Simulation summary

calcium dialuminate in No. 31 by r2SCAN meta-GGA (remark: elastically unstable) → elastic tensor component C$_{11}$ 120 GPa, elastic tensor component C$_{12}$ 23.6 GPa, elastic tensor component C$_{13}$ 5.2 GPa, elastic tensor component C$_{22}$ 103 GPa, elastic tensor component C$_{23}$ 1.4 GPa, elastic tensor component C$_{33}$ 99.1 GPa
CrRh$_4$Al$_3$ in No. 47 by r2SCAN meta-GGA → elastic tensor component C$_{44}$ 69.4 GPa, elastic tensor component C$_{55}$ 126 GPa, elastic tensor component C$_{66}$ 126 GPa
Ba3Fe2ZrO9 in P-3m1 by r²SCAN+U → elastic tensor component C$_{11}$ 281 GPa, elastic tensor component C$_{12}$ 88.8 GPa, elastic tensor component C$_{13}$ 79.1 GPa, elastic tensor component C$_{33}$ 292 GPa, elastic tensor component C$_{44}$ 81.0 GPa, elastic tensor component C$_{14}$ 16.3 GPa
HfCuAs$_2$ in No. 129 by r2SCAN meta-GGA → elastic tensor component C$_{11}$ 192 GPa, elastic tensor component C$_{12}$ 93.1 GPa, elastic tensor component C$_{13}$ 90.2 GPa, elastic tensor component C$_{33}$ 172 GPa, elastic tensor component C$_{44}$ 45.1 GPa, elastic tensor component C$_{66}$ 62.6 GPa